First-principles data

When the aqueous conversion of [Cu(C6H5O7)(H2O)3]⁻ (octahedral, doublet, ligand bound by 1 alcohol OH and 2 carboxyl O, protonated at coordinated alcohol O) to [Cu(C6H5O7)(H2O)4]⁻ (octahedral, doublet, ligand bound by 1 alcohol OH and 1 carboxyl O, protonated at coordinated alcohol O) (balanced by liquid water; ligand, in any protonation state: citrate) is calculated with LC-ωPBE-D3(BJ)/SMD//B3LYP-D4 with no outer waters (remark: not checked against measurements), the standard Gibbs free energy change at 25 °C is 26.1 kJ mol⁻¹.

We ran r2SCAN-D4/SMD//B3LYP-D4 with no outer waters on the aqueous conversion of [NbOF4(H2O)]⁻ (distorted octahedral, singlet) to [NbOF4]⁻ (square pyramidal, singlet) (H₂O(l) used to balance the equation) (remark: not checked against measurements) and found that its standard Gibbs free energy change at 25 °C is 9.9 kJ mol⁻¹.

We ran r2SCAN-D4/SMD//B3LYP-D4 with no outer waters on the aqueous conversion of [Ca(NH3)(H2O)7]²⁺ (square antiprismatic, singlet) to [Ca(NH3)(H2O)5]²⁺ (octahedral, singlet) (H₂O(l) used to balance the equation) (remark: not checked against measurements) and found that its standard Gibbs free energy change at 25 °C is 13.0 kJ mol⁻¹.

We ran PBE0-D3(BJ)/SMD//B3LYP-D4 with no outer waters on the aqueous conversion of [Cu(HO2)(OH)(H2O)3] (square pyramidal, doublet, ligand bound by 1 O, protonated at O) to [Cu(O2)(H2O)] (linear, doublet, ligand bound by 1 O) (balanced by liquid water; ligand, in any protonation state: peroxide) (remark: not checked against measurements) and found that its standard Gibbs free energy change at 25 °C is -1.9 kJ mol⁻¹.